When Na2TiWO6 (R3) is calculated with GGA-PBEsol, the E_form is -2.49 eV atom⁻¹.
We ran SevenNet-0 (machine-learned potential) on WHfTe8 (P422) and found that its E_form is -0.33 eV atom⁻¹.